Q: What does LAK ΔSCF on r2SCAN geometries give for an O atom (neighbours Ga at 1.79 Å (which has 4 O), In at 2.08 Å (5 O), In at 2.17 Å (6 O); 2.7 Å from the defect) at an O vacancy holding one H (charge +1; as H on metal; the missing O was bonded to 2 In and 1 Ga; nearest metals In at 2.0 Å, In at 2.2 Å, Ga at 2.9 Å, In at 3.3 Å and In at 3.9 Å) in amorphous indium gallium zinc oxide with an atomic ratio of In:Ga:Zn = 4:1:1 (remark: not checked against measurements; a learned potential made the glass; includes a lasting rearrangement of the glass; without the cell's charged background, about 0.2 eV higher per unit of positive charge)?
A: The O 1s XPS binding energy shift vs. the mean over O atoms in the defect-free film is 0.26 eV.

Q: What does optB88-vdW//rev-vdW-DF2 give for an adlayer of atomic N on Si-terminated IrSi(011) (axes b < a < c) (1.57 nm² cell) (remark: not checked against measurements; the surface itself rearranges)?
A: The E_f per adsorbate at 7.6 nm⁻² (average, referenced to N₂(g)) is 0.59 eV.

Task: estimate the DFT-r2SCAN result for V_Ga–V_O in InGaZnO₄ (P2/m) (with its cations ordered, in its lowest form at each charge) (remark: not checked against measurements).
Answer: min eig(P_ij), elastic dipole tensor, q = -1, E_F − E_VBM = 0 (positive for expansion) -2.9 eV, intermediate principal double-force moment of the defect (elastic dipole, positive = expansive), charge -1, Fermi level at the top of the valence band 6.4 eV and largest principal elastic dipole component, q = -1, Fermi level referenced to and set at the VBM (positive sign for lattice dilation) 7.8 eV

Task: estimate the PBE0-D3(BJ) result for the gas-phase reaction InMe2(NEt2) → InMe(NEt2) + Me (remark: not checked against measurements).
Answer: bond-breaking enthalpy at 298 K 256.6 kJ/mol and ΔS(298 K, 1 bar) for the reaction 156 J/(mol K)

Q: What does optB88-vdW//rev-vdW-DF2 give for the dissociation of adsorbed CO₂ into adsorbed CO and O on O-precovered Ru(0001) (9.8 O atoms per nm²) (1.02 nm² cell) (remark: the same calculation in rev-vdW-DF2 missed its lab check on clean surfaces' barriers; it binds differently on the clean surface)?
A: The ΔE_TS relative to the clean surface (gas-phase reference for both) is 0.84 eV.

Task: estimate the rev-vdW-DF2//r2SCAN+rVV10 result for the reaction SiHCl3(g) + H* → SiHCl2* + HCl(g) (exchange with a surface group; the two bonds swap partners) at a surface Si atom at a step's edge on H-covered Si(001)-2×1 with unrebonded SB steps (4.73 nm² cell) (remark: not checked against measurements).
Answer: activation barrier from the adsorbed state 2.25 eV, transition-state energy relative to the separated reactants 1.94 eV, barrier for the back reaction of the adsorbed products 1.36 eV and ΔE‡_overall, largest rise from any state to a subsequent one, desorption step included 2.25 eV

Task: estimate the DFT-r2SCAN result for an O atom (bonded to 3 Ga; 3.82 Å from the defect) at an O vacancy (charge 0; the missing O was bonded to 3 Ga; nearest metals Ga at 1.4 Å, Ga at 1.6 Å, Ga at 2.1 Å, Ga at 3.0 Å and Ga at 3.4 Å) in amorphous form of Ga₂O₃ (remark: such values missed their lab check; a learned potential made the glass).
Answer: electric quadrupole coupling constant C_Q of the O-17 nucleus 5.18 MHz and EFG asymmetry parameter η 0.58

Q: What does r2SCAN-D4//ωB97X-D3(BJ) give for an intermediate of the gas-phase reaction Al(CH3CH(CH3)O)(CH3)2 + HOSiH2OSiH2OH → Al(OSiH2OSiH2OH)(CH3CH(CH3)O)(CH3) + CH4 (singlet, whose only reacting bonds are the old H-O and the new Al-O and the new H-C; path: direct proton transfer from the second OH; second reactant: a molecular model of a pair of neighbouring silanols; surface modeled: silica) (remark: not checked against measurements)?
A: The enthalpy relative to the separated reactants at 298 K is -241.8 kJ/mol.

Q: What does DFT-r2SCAN give for Al_Si at a 90° Si-core Shockley partial on the (0001) basal plane of SiC (P6₃mc) (4H polytype, Burgers vector 1/3⟨1-100⟩, line along ⟨11-20⟩, glide plane (0001), core structure: glide set, with the double-period reconstruction, one defect per 12.3 Å of line) (remark: this method missed its lab check in Si)?
A: The E_b to the dislocation (E_b > 0 attractive), E_F − E_VBM = 0.48 eV is 1.28 eV and the E_b to the dislocation (E_b > 0 attractive), E_F − E_VBM = 2.4 eV is 0.57 eV.

Q: What does rev-vdW-DF2 give for Ir(CH₂CHCH) adsorbed on the Ir(211) surface (remark: this method missed its lab check)?
A: The formation energy relative to Ir(s), CH₄(g) and H₂(g) is 1.96 eV.

Task: estimate the DFT-PBEsol result for the band of the antisymmetric C-H stretch of CH3 bonded to Si (11 modes per cell) on amorphous SiO2 with 4.1 Si-CH3 per nm² (1.5 nm² cell) (remark: not checked against measurements; one small patch, and a learned potential made the glass).
Answer: infrared intensity per cell for polarization perpendicular to the surface 4.0 km/mol

Task: estimate the r2SCAN+rVV10 result for the reaction Mo(PhEt)2 → Mo(PhEt)* + PhEt (Mo(PhEt)2 = bis(ethylbenzene)molybdenum) on a-Ta₂O₅ with a surface OH coverage of 4.7 per nm² (1.27 nm² cell) (remark: this method missed its lab check on barriers; a lower path may exist; crowded by its periodic images; from a constrained structure, not a true saddle; one patch of a glass that a learned potential made; the slab has a lower form).
Answer: E_a from the adsorbed state 2.54 eV

Q: What does transition-state theory on rev-vdW-DF2//r2SCAN+rVV10 give for the reaction C4H12NSi* + H2O → C4H13NOSi + H* at a full inhibitor layer of bis(dimethylamino)dimethylsilane (bound by SiMe2(NMe2)2 + H* → SiC4H12N* + C2H7N; 1.7 per nm²) on amorphous HfO2 with 6.7 OH per nm² (1.19 nm² cell, gas at 10 Pa) (remark: r2SCAN+rVV10 missed its lab check on layers' densities and losses; one patch of a glass that a learned potential made; the saddle covers only part of the step; with estimated vibrations)?
A: The log10(k/s⁻¹) from the adsorbed state at 250 °C is -2.1.

Task: estimate the r2SCAN+rVV10//rev-vdW-DF2 result for the decomposition of chemisorbed or physisorbed CH₃C to surface-bound CH₂C and H on Al/Rh-terminated RhAl(110) (remark: not checked against measurements).
Answer: energy of reaction with all species adsorbed separately -0.06 eV

Task: estimate the B2GP-PLYP-D3(BJ)//ωB97X-D3(BJ) result for gaseous SiCl3(OH) (name: trichloro(hydroxy)silane) (remark: not checked against measurements).
Answer: IE_v 11.75 eV, adiabatic ionization energy (AIE) 11.17 eV, adiabatic electron affinity 0.40 eV and anion VDE 2.74 eV

Q: What does DFT-r2SCAN give for interstitial B at the Σ5 (210)[001] symmetric tilt grain boundary in NiAl with the CsCl structure (most stable interstitial site, one solute atom per 0.73 nm²) (remark: not checked against measurements)?
A: The solute segregation energy from a bulk interstitial position in NiAl (negative for binding) is -3.28 eV.